Rb2KAlAs2 (space group Ibam)
functional: r2SCAN+rVV10
band gap pressure coefficient: 189 meV/GPa
computed volumetric deformation potential of the energy gap: -3.57 eV
computed direct band gap deformation potential ∂E_g,dir/∂ln V: -3.57 eV
bulk modulus (K): 18.9 GPa

Ti4Ta4Nb3 (space group C2/m)
functional: DFT-r2SCAN
titanium 3d density of states at the Fermi energy per eV per titanium atom: 1.20
tantalum 5d density of states at the Fermi energy per eV per tantalum atom: 0.85
niobium 4d density of states at the Fermi energy per eV per niobium atom: 1.09

CaMg9Rh2 (space group I41/amd)
functional: DFT-r2SCAN
400–700 nm absorption cross section per volume of a sphere in water in the small-particle limit: 20 μm²/μm³
700–1350 nm absorption cross section per volume of a sphere in water in the small-particle limit: 3.8 μm²/μm³

K2AgGa3F12 (space group R-3m)
functional: r2SCAN shifted to the HSE06 gap
energy at which direct absorption first reaches 1 per micrometre: 7.09 eV
computed absorption onset energy minus bandgap: 2.11 eV
energy at which direct absorption first reaches 10 per micrometre: 8.35 eV
α_dir(589 nm): 0.00 per μm
ideal solar cell efficiency for a 0.5 μm thick absorber with direct absorption only: 0.0 %

Ca2Ag3Al (space group Fmmm)
functional: DFT-r2SCAN
imaginary part of the dielectric constant due to interband transitions at 0.5 eV: 49
imaginary part of the dielectric constant due to interband transitions at 0.75 eV: 43
imaginary part of the dielectric constant due to interband transitions at 1 eV: 33
imaginary part of the dielectric constant due to interband transitions at 1.25 eV: 24
imaginary part of the dielectric constant due to interband transitions at 1.5 eV: 15
imaginary part of the dielectric constant due to interband transitions at 2 eV: 9.1

Sr3Pd4Zn2 (space group C2/m)
functional: DFT-r2SCAN
stiffness matrix element C44: 31.2 GPa
stiffness matrix element C55: 20.3 GPa
stiffness matrix element C66: 21.3 GPa
stiffness matrix element C15: -4.9 GPa
stiffness matrix element C25: 4.2 GPa
stiffness matrix element C35: 5.2 GPa

MgHf3Co4 (space group R-3m)
functional: DFT-r2SCAN
imaginary part of the dielectric constant due to interband transitions at 3 eV: 17
imaginary part of the dielectric constant due to interband transitions at 5 eV: 12

SrAgSbTe3 (space group P21/m)
functional: r2SCAN+rVV10
avg. Bader vol. (Ag): 21.1 Å³
avg. Bader vol. (Sr): 20.7 Å³
avg. Bader vol. (Sb): 24.5 Å³
avg. Bader vol. (Te): 40.7 Å³

NiRuRhIr (space group R3m)
functional: DFT-r2SCAN
largest spin magnetic moment in an atom-centered sphere: 0.68 Bohr magnetons

Ba2SrI6 (space group P-62m)
functional: r2SCAN+rVV10
m*_DOS (electrons): 0.51 mₑ
CB effective density of states at 300 K: 9.2e+18 per cm³
energy difference between the first and second conduction bands: 0.91 eV
m_h: 2.1 mₑ
effective hole mass for density of states calculations: 5.8 mₑ
valence-band effective DOS at 300 K: 3.5e+20 per cm³

SrCa4Zn (space group P4/mmm)
functional: DFT-r2SCAN
magnitude of e²qQ/h at the Zn site: 0.585 MHz
highest Zn NQR frequency: 0.176 MHz

Sr2Ni3ZnGe4 (space group P-4m2)
functional: DFT-r2SCAN
width of the hyperbolic region: 0.00 eV
average interband ε₂ between 800 and 2500 nm: 30